DFT results

Task: estimate the DFT-r2SCAN result for the (001) surface of RhTaO4 (P2/c) (5.1 Å film).
Answer: calculated lowest direct band-gap energy E_dir 0.975 eV

Task: estimate the HSE03 result for a 2D form of BiSbTe3 (No. 160) (2-layer).
Answer: calculated lowest direct band-gap energy E_dir 0.750 eV

Q: What does DFT-PBEsol give for Rb3LaCl6 (No. 12)?
A: The calculated lowest direct band-gap energy E_dir is 4.871 eV.

Q: What does HSE06+D3 give for a 2D form of AgInP2Se6 (No. 163) (4-layer)?
A: The calculated lowest direct band-gap energy E_dir is 1.806 eV.